Calculated properties

- SiO<sub>2</sub> (amorphous, F coverage 4.1 nm⁻²), etch step (*O)3SiF + COF2(g) → (*O)2SiF2 + *OCOF (COF2 breaking the Si-O back bond), site: Si, initial bonds: F 1.56 Å, O 1.61 Å, O 1.62 Å, O 1.64 Å, bond broken: 1.64 Å, cell area: 1.45 nm²: r2SCAN+rVV10 (remark: one patch of a glass that a learned potential made; one site of one small amorphous model; the surface is metastable, as it has a lower form) Si-F distance at the transition state (a bond that the reaction forms) 1.88 Å, O-C distance at the transition state (a bond that the reaction forms) 1.61 Å, scissile F–C bond length in the transition structure 1.67 Å, scissile Si–O bond length in the transition structure 1.81 Å, lower bound on the imaginary frequency of the transition state 293 cm-1
- dimerized Si(100)-(2×1) with one terminal Si-H bond per dimer atom, etch step (*Si)2(*SiH)SiF + HF(g) → (*Si)(*SiH)SiF2 + *SiH (HF breaking the Si-Si back bond; doped with P; P in place of a subsurface Si, two bonds from the site), simulation cell of 1.18 nm²: r2SCAN+rVV10 (remark: a state is metallic, and so sensitive to the k-mesh) Si-F distance at the transition state (a bond that the reaction forms) 2.00 Å, Si-H distance at the transition state (a bond that the reaction forms) 1.71 Å, scissile F–H bond length in the transition structure 1.28 Å, TS bond distance of the Si–Si bond cleaved in the reaction 2.63 Å, lower bound on the imaginary frequency of the transition state 887 cm-1